{"compound": "merenskyite (palladium ditelluride)", "system": "point defect Si_{Pd}, 1 in 9", "method": "r²SCAN+D3(BJ)-ATM+SOC", "density of states within about 0.4 eV of the Fermi level [states/eV per atom]": 0.432}
{"compound": "monoclinic gadolinia", "space_group": "No. 12", "system": "point defect Ca_{Gd} (site 2 of 3), 1 in 12", "method": "r2SCAN", "remark": "doubtful: it includes the strain energy of another functional's geometry", "substitution energy [eV]": 3.62}
{"compound": "Ga3InCu2Te8", "space_group": "No. 22", "method": "MACE-MPA-0 (machine-learned potential)", "transverse speed of sound in a polycrystal [km/s]": 1.463, "elastic Debye temperature [K]": 154.5}
{"compound": "Pt2K2RbCsTe4", "space_group": "No. 5", "method": "SOGGA11", "volume [Å³ per atom]": 41.6}
{"compound": "Cu2FeSnS4", "space_group": "I-42m", "system": "(100) surface, 10.8 Å film", "method": "r2SCAN", "remark": "not the ground state", "work function [eV]": 5.67}
{"compound": "Cu2HfS3", "space_group": "P21/m", "system": "(010) surface, 9.1 Å film", "method": "PBEsol", "theoretical smallest direct gap [eV]": 0.344}
{"compound": "thallium(I) chloride (TlCl)", "space_group": "No. 225", "system": "(001) surface plane, 12.7 Å film", "method": "PBEsol", "surface energy [J/m²]": 0.07}
{"compound": "HfTeSe4", "space_group": "No. 12", "system": "2D form, 1 layer", "method": "LDA", "ionization potential [eV]": 5.90}
{"compound": "GaAl5As5Sb", "space_group": "P3m1", "system": "neutral As vacancy (site 2 of 5), 48-atom cell", "method": "r2SCAN", "mean outward shift of the defect site's first shell of neighbours [Å]": -0.198, "largest shift of a host atom [Å]": 0.553}
{"compound": "MoTa2Si2C5", "space_group": "No. 156", "method": "PBEsol", "density of states within about 0.4 eV of the Fermi level [states/eV per atom]": 0.435, "shear modulus (Hill average) [GPa]": 81.04, "Young's modulus (Hill average) [GPa]": 215.9, "elastic constant C11 [GPa]": 353.2, "elastic constant C12 [GPa]": 135.5, "elastic constant C13 [GPa]": 147.9}
{"compound": "RhV4(001)", "space_group": "No. 12", "system": "7.9 Å film", "method": "HISS", "theoretical band gap [eV]": 0.00}
{"compound": "Sc6RuGe2", "space_group": "P-62m", "system": "(10-10) surface, 12.5 Å film", "method": "r2SCAN", "density of states within about 0.2 eV of the Fermi level [states/eV per atom]": 0.836}
{"compound": "SnGa2Au5La", "space_group": "No. 123", "system": "neutral point defect Va_{Au} (8-fold site), 36-atom cell, from the pure elements", "method": "r²SCAN+SOC", "remark": "doubtful: it includes the strain energy of another functional's geometry", "formation energy [eV]": 0.58}
{"compound": "La2Cu2Ga", "space_group": "P4/mbm", "system": "Ge substituting for Ga, 1 in 6", "method": "r2SCAN", "lattice constant a [Å]": 7.616, "lattice constant c [Å]": 3.945, "mean distance from the doped site to its 12 nearest neighbours [Å]": 3.297, "change in volume per atom [%]": -0.179}
{"compound": "AlInScY(110)", "space_group": "No. 216", "system": "12.5 Å film", "method": "r²SCAN+SOC", "theoretical band gap [eV]": 0.00}
{"compound": "Mg2BaS3(010)", "space_group": "No. 71", "system": "7.7 Å film", "method": "r2SCAN", "surface energy [J/m²]": 0.50}
{"compound": "Au2SrBa4O8", "space_group": "No. 139", "system": "point defect La_{Ba}, 1 in 12", "method": "PBEsol", "substitution energy [eV]": -1.49}
{"compound": "Bi3AgO4Br2", "space_group": "No. 38", "method": "vdW-DF2", "mean electron effective mass [electron masses]": 0.41}
{"compound": "Hf3Ti3C2N4", "space_group": "P3m1", "method": "r²SCAN+SOC", "density of states within about 0.4 eV of the Fermi level [states/eV per atom]": 0.312}
{"compound": "Cu3Ir(10-10)", "space_group": "No. 194", "system": "9.0 Å film", "method": "PBEsol", "surface energy [J/m²]": 1.53}
{"compound": "AlCu3Nb2(10-10)", "space_group": "No. 194", "system": "4.3 Å film", "method": "r2SCAN", "remark": "doubtful: a missing or small moment may come from starting with too little spin, or none", "largest spin moment on one atom [μB]": 0.000}
{"compound": "IrLiK3O4", "space_group": "No. 15", "system": "neutral point defect Va_{K} (4-fold site), 36-atom cell, from the pure elements", "method": "PET-OMat-S+D3(BJ) (machine-learned potential)", "formation energy [eV]": 2.37}
{"compound": "Sn6Au3Ni2Co", "space_group": "No. 12", "method": "HSE03", "density of states within about 0.4 eV of the Fermi level [states/eV per atom]": 0.372}
{"compound": "2H-niobium disulfide", "space_group": "No. 194", "system": "point defect In_{Nb}, 1 in 8", "method": "MACE-MPA-0 (machine-learned potential)", "remark": "doubtful: it includes the strain energy of another functional's geometry", "substitution energy [eV]": 3.48}